Calculated properties

HISS gives a Si dangling bond (backed by three O) near the interface of SiO2 on Si0.75Ge0.25(110) strained to Si (4.3 Å into the amorphous SiO2 from interface 2, total charge 0, reaction: Si-H + NH3 → Si-NH2 + H2) (remark: one path at one site in one model; an end point may not be fully relaxed; may include a change elsewhere in the stack; more than one step, with one saddle converged; not checked against measurements) a TS energy vs. isolated neutral passivated site + NH3(g) of 1.88 eV.